According to r2SCAN+rVV10, amorphous Ge32As12Se28Te28 (remark: a learned potential made the glass; this method failed its lab check; its conductivities tend to be low) has a Allen-Feldman thermal conductivity at 300 K of 0.143 W/(m K) and a thermal diffusivity at 300 K of 0.111 mm²/s.
According to r2SCAN+rVV10, a-Te–O–Li–Ti (26.7 at.% Te, 61.7 at.% O, 10 at.% Li and 1.7 at.% Ti) (remark: a learned potential made the glass; this method failed its lab check; its conductivities tend to be low) has a Allen-Feldman thermal conductivity at 300 K of 0.528 W/(m K) and a thermal diffusivity at 300 K of 0.248 mm²/s.
At the r2SCAN+rVV10 level, amorphous Ge8S65Te27 (remark: a learned potential made the glass; this method failed its lab check; its conductivities tend to be low) shows a Allen-Feldman thermal conductivity at 300 K of 0.139 W/(m K) and a thermal diffusivity at 300 K of 0.109 mm²/s.
At the r2SCAN+rVV10 level, a-Zn–In–O (31.5 at.% Zn, 14.8 at.% In and 53.7 at.% O) (remark: a learned potential made the glass; this method failed its lab check; its conductivities tend to be low) shows a Allen-Feldman thermal conductivity at 300 K of 0.791 W/(m K) and a thermal diffusivity at 300 K of 0.297 mm²/s.